Simulation summary

When the (001) face of ScTi₃ (Cmcm) (film thickness 4.7 Å) is calculated with TM, the density of states within about 0.2 eV of the Fermi level is 1.585 states/eV per atom.
When the (001) face of Pb₂O₃ (lead sesquioxide) (P2₁/c) (film thickness 3.6 Å) is calculated with r2SCAN+rVV10, the electron affinity is 4.45 eV.